Calculated properties

[r2SCAN-D4/SMD//B3LYP-D4 with 12 explicit outer waters] the aqueous equilibrium [Cr(H2O)6]³⁺ + C2H2N3⁻ ⇌ [Cr(C2H3N3)(OH)(H2O)4]²⁺ + H2O, ligand, in any protonation state: 1,2,4-triazole (remark: the same calculation in ωB97M-V/SMD missed its lab check; the method's mean absolute error on like measurements is 1.9 log units): log10 of the association constant at 25 °C = 7.9